DFT results

Al₃As₂Sb (P3m1) / PET-OMat-S+D3(BJ) (machine-learned potential) (remark: without LO-TO splitting) / ω_max(Γ): 371 cm^-1
Pb₂ZrTiO₆ (PZT 50/50) (P4/mmm) / GGA-PBEsol (remark: without LO-TO splitting) / ω_max(Γ): 794 cm^-1